Formula; Symmetry; Method; C44 [GPa]; ν_VRH; Calculated Vickers hardness (empirical relation) [GPa]; Isotropic aggregate V_P [km/s]; Polycrystalline transverse sound velocity [km/s]; Elastic-constant Debye temperature T_D [K]
B5P2As2Sb; #160; PET-MAD-S 1.6 (machine-learned potential); 106.9; 0.163; 18.15; 7.981; 5.062; 692.4